Simulation summary

A N substitutional on O (N_O) in Au3ScO6 (P-1) (site 2i at 0.32 0.65 0.67) was studied in r²SCAN with HSE06 band edges, where its emission linewidth at room temperature for hole capture by the -1 charge state equals 0.50 eV.